Computed values

At the rVV10 level, orthorhombic MoTi [Cmmm, #65] (under an applied pressure of 4 GPa) shows a calculated E$_{gap}$ of 0.00 eV.

At the PBE level, rhombohedral Ge$_{3}$Si$_{3}$N$_{8}$ [R$\bar{3}$m, #166] shows a lattice parameter a of 5.688 angstrom, a lattice parameter c of 13.93 angstrom, a calculated density of 5.287 g/cc and an average nearest-neighbor distance of 1.848 angstrom.

At the PBE level, GaAl5As6 [Pmm2] (-1.5% biaxial strain in the (001) plane) shows an average electron effective mass of 0.34 m_e.

According to HSE06, AlP [P63mc] (on the lattice of AlAs) has a calculated E$_{g}$ (direct) of 2.936 eV. Measurements on unstrained AlP (F-43m) find a smallest direct gap of 3.55 eV (300 K).

According to LDA, an isolated sheet of MoWO$_{6}$ (isotropic in-plane strain of +1.6%) (remark: doubtful) has a VBM depth below vacuum of 8.30 eV.

According to LDA, orthorhombic Ni$_{2}$Ge [Pnma, #62] has a density of states within about 0.4 eV of the Fermi energy of 0.458 states/eV per atom.

At the PBEsol level, orthorhombic Mo$_{3}$TiN$_{2}$ [Imm2, #44] (under +2.25% shear between [010] and [100]) shows a calculated E$_{gap}$ of 0.00 eV.

According to PET-OMAD-S+D3(BJ) (machine-learned potential), trigonal Mg$_{4}$H$_{2}$O$_{5}$ [P$\bar{3}$m1, #164] (ε_[1$\bar{1}$00] = +1%, uniaxial) has a cell volume per atom of 8.4 Å³/atom.

According to rev-vdW-DF2, GeBiSbTe4 [R3m] (-1% biaxial strain in the (0001) plane) has a cell volume per atom of 31.6 Å³/atom.

At the PBEsol level, orthorhombic Hf$_{2}$FeKO$_{6}$ [Amm2, #38] (remark: not the ground state; doubtful) shows a hole effective mass (harmonic mean over directions) of 1.939 m_e.

At the PBE level, monoclinic Bi$_{3}$Li$_{2}$NaS$_{6}$ [C2/m, #12] (+3% (010) biaxial strain) shows a ΔE vs. the undeformed cell of 9.590 meV atom⁻¹ and an average in-plane normal stress (+ tensile, − compressive) of 2.146 GPa.

At the CHGNet 0.3.0 (machine-learned potential) level, an isolated sheet of MoTe$_{2}$ (isotropic in-plane strain of -0.5%) shows a ΔE vs. the undeformed cell of 0.533 meV atom⁻¹ and a mean normal membrane stress (tension positive) of -0.453 N/m.